Simulation summary

| compound | symmetry | system | method | remark | result |
|---|---|---|---|---|---|
| FeGa2 | Fddd | - | PBEsol | - | cell volume per atom 12.7 Å^3/atom |
| ZnNiLa2C | P4/mmm | - | PBEsol+DMFT | - | highest long-lived on-site d-electron moment in the paramagnetic (PM) phase 0.079 Bohr magnetons; maximum short-time (τ = 0) d-shell moment 1.103 Bohr magnetons; quasiparticle mass enhancement factor m*/mb 1.086 |
| K2CsH2F | Immm | - | HSE06 | - | theoretical VBM–CBM gap 4.25 eV |
| TaCu2 | Immm | - | r2SCAN | - | calculated density 12.45 g/cm3; mean distance to the closest neighbouring atom 2.591 Å; a-axis length 2.661 Å; unit cell dimension b 3.939 Å; c-axis length 7.842 Å; Cu-site bond length averaged over the 12 nearest neighbours 2.686 Å |
| Zn3Mg4O7 | I4/mmm | - | PBEsol | doubtful: two programs disagree under PBEsol | hole effective mass mh* harmonically averaged over directions 1.181 mₑ |
| Ga2Cu3Y | Cmmm | lattice fixed to that of YCu3Al2 | r2SCAN | - | electron-phonon mass enhancement parameter λ 0.360; electronic MFP λe (T = 300 K) 9.968 nm |
| CrB-type VB | - | (100) in-plane biaxial strain of +1.2% | PBEsol | - | minimum optical phonon frequency ω_min at the Γ point (imaginary modes negative) 285.0 cm-1 |
| NiRh2Ta | P4/mmm | - | PBEsol | - | incompressibility 275 GPa |
| SrCr2C2 | I4/mmm | -0.5% biaxial strain in the (001) plane | PBEsol | - | mean density of states in a window of roughly ±0.2 eV centred on EF 0.884 states/eV per atom; highest spin moment of any atom 0.001 Bohr magnetons; E_strained − E_unstrained 0.671 meV/atom; average in-plane normal stress (+ tensile, − compressive) -1.349 GPa |
| In4AsPSb2 | I-4 | - | r2SCAN | - | a-axis length 6.285 Å; c-axis length 12.51 Å; calculated density 5.436 g/cm3; mean distance to the closest neighbouring atom 2.652 Å; minimum first-shell coordination distance d_min of P 2.583 Å; maximum first-shell bond length around phosphorus 2.583 Å |
| PbCd2S2Te | P3m1 | lattice fixed to that of Cd2HgS2Te | PBEsol | - | theoretical lowest direct band-gap energy E_dir 0.703 eV |
| NbTaSr2F14 | Pm | under biaxial strain of +1.5% in the (001) plane, other dimensions fixed | HSE06 | - | theoretical VBM–CBM gap 6.93 eV |
| CuAuSrSi2 | I-4m2 | - | HSE06 | - | cell volume per atom 18.7 Å^3/atom |
| Zn2MgS3 | I-4m2 | under +2.25% shear between [001] and [110] | evGW0@r²SCAN | - | theoretical VBM–CBM gap 4.12 eV |
| MoTiSi2C4 | P3m1 | - | PBEsol | - | mean density of states in a window of roughly ±0.2 eV centred on EF 0.278 states/eV per atom; GH 81.49 GPa; E_VRH 215.8 GPa; elastic constant C11 343.0 GPa; elastic constant C12 145.3 GPa; elastic constant C13 127.8 GPa |
| LiK3Cs2F6 | C2 | - | r²SCAN+D4 | - | electron band mass 0.59 mₑ |
| InIr5 | P-62m | lattice fixed to that of Pt5In | HSE06 | - | mean density of states in a window of roughly ±0.2 eV centred on EF 0.570 states/eV per atom |
| Zr2CB | Pmma | - | BEEF-vdW | - | formation enthalpy -0.58 eV atom⁻¹ |
| InBi | F-43m | - | vdW-DF-cx | - | mean density of states in a window of roughly ±0.4 eV centred on EF 0.130 states/eV per atom |
| Cs2AgRhCl6 | P-3m1 | +2% biaxial strain in the (10-10) plane, other dimensions held | HSE06 | - | theoretical lowest direct band-gap energy E_dir 2.708 eV |
| ZrTlLiF6 | P312 | (0001) in-plane biaxial strain of -3% | MACE-MPA-0 (machine-learned potential) | - | E_strained − E_unstrained 5.761 meV/atom; average in-plane normal stress (+ tensile, − compressive) -1.740 GPa |
| W2MoRu | Fm-3m | - | r2SCAN | - | formation enthalpy 0.18 eV atom⁻¹ |
| MoRbTeO6 | P312 | - | HSE06 | doubtful: it includes the strain energy of another functional's geometry | formation enthalpy -1.49 eV atom⁻¹ |
| GaAl2BN4 | I-42m | at 3 GPa | r2SCAN | - | cell volume per atom 9.2 Å^3/atom |